Computed values

r2SCAN-D4/SMD//B3LYP-D4 with no outer waters predicts that the reaction of [Cr(H$_{2}$O)$_{6}$]³⁺ with C$_{2}$H$_{7}$NO in water to yield [Cr(C$_{2}$H$_{8}$NO)(OH)(H$_{2}$O)$_{4}$]³⁺ and H$_{2}$O (ligand, in any protonation state: ethanolamine) (remark: the same calculation in ωB97M-V/SMD missed its lab check; the method's mean absolute error on like measurements is 10.1 log units) has a common logarithm of the equilibrium binding constant at 25 °C of 11.7.
ωB97M-V/C-PCM//B3LYP-D4 with no outer waters gives the reaction [Zn(C$_{2}$H$_{3}$O$_{2}$)$_{2}$(H$_{2}$O)$_{4}$] + C$_{2}$H$_{3}$O$_{2}$⁻ ⇌ [Zn(C$_{2}$H$_{3}$O$_{2}$)$_{3}$(H$_{2}$O)$_{3}$]⁻ + H$_{2}$O in aqueous solution (ligand, in any protonation state: acetate) (remark: the same calculation in ωB97M-V/SMD missed its lab check) a common logarithm of the equilibrium binding constant at 25 °C of 6.2.
r2SCAN-D4/SMD//B3LYP-D4 with 12 explicit outer waters gives the aqueous equilibrium [Rh(H2O)6]³⁺ + C6H5N3 ⇌ [Rh(C6H5N3)(H2O)5]³⁺ + H2O (ligand, in any protonation state: benzotriazole) (remark: the same calculation in ωB97M-V/SMD missed its lab check; the method's mean absolute error on like measurements is 2.9 log units) a common logarithm of the equilibrium binding constant at 25 °C of 7.8.
PBE0-D3(BJ)/SMD//B3LYP-D4 with 12 explicit outer waters predicts that Ba(H$_{2}$O)$_{9}$²⁺ + Cl⁻ = BaCl(H$_{2}$O)$_{7}$⁺ + 2 H$_{2}$O (aqueous) (remark: the same calculation in ωB97M-V/SMD missed its lab check; the method's mean absolute error on like measurements is 3.3 log units; a structure keeps a stray imaginary mode) has a common logarithm of the equilibrium binding constant at 25 °C of -0.6.
r2SCAN-D4/SMD//B3LYP-D4 with 12 explicit outer waters gives the formation of [Mn(C$_{2}$H$_{6}$O$_{7}$P$_{2}$)(H$_{2}$O)$_{4}$]⁺ from [Mn(H$_{2}$O)$_{6}$]³⁺ and C$_{2}$H$_{6}$O$_{7}$P$_{2}$²⁻ in aqueous solution with release of 2 H$_{2}$O (ligand, in any protonation state: 1-hydroxyethane-1,1-diphosphonate) (remark: the same calculation in ωB97M-V/SMD missed its lab check; the method's mean absolute error on like measurements is 2.9 log units) a common logarithm of the equilibrium binding constant at 25 °C of 10.7.
ωB97M-V/SMD//B3LYP-D4 with 12 explicit outer waters predicts that the aqueous equilibrium [Fe(NH2OH)(H2O)5]²⁺ + NH2OH ⇌ [Fe(NH2OH)2(H2O)4]²⁺ + H2O (ligand, in any protonation state: hydroxylamine) (remark: this method missed its lab check; the method's mean absolute error on like measurements is 2.5 log units) has a common logarithm of the equilibrium binding constant at 25 °C of 0.3 and a standard reaction Gibbs energy at 25 °C of -1.4 kJ mol⁻¹.
ωB97M-V/SMD//B3LYP-D4 with 12 explicit outer waters gives the aqueous equilibrium [Ti(H$_{2}$O)$_{6}$]³⁺ + C$_{2}$H$_{4}$O$_{7}$P$_{2}$⁴⁻ ⇌ [Ti(C$_{2}$H$_{5}$O$_{7}$P$_{2}$)(OH)(H$_{2}$O)$_{3}$]⁻ + 2 H$_{2}$O (ligand, in any protonation state: 1-hydroxyethane-1,1-diphosphonate) (remark: this method missed its lab check; the method's mean absolute error on like measurements is 2.5 log units) a common logarithm of the equilibrium binding constant at 25 °C of 21.8 and a standard reaction Gibbs energy at 25 °C of -124.4 kJ mol⁻¹.
r2SCAN-D4/SMD//B3LYP-D4 with no outer waters gives Ba(H$_{2}$O)$_{9}$²⁺ + F⁻ = BaF(H$_{2}$O)$_{7}$⁺ + 2 H$_{2}$O (aqueous) (remark: the same calculation in ωB97M-V/SMD missed its lab check; the method's mean absolute error on like measurements is 10.1 log units) a common logarithm of the equilibrium binding constant at 25 °C of 9.1.